Calculated properties

formula	symmetry	method	ε2^inter(3 eV)	ε2^inter(5 eV)
Mg2 P2 Y1	P-3m1	r2SCAN	8.9	12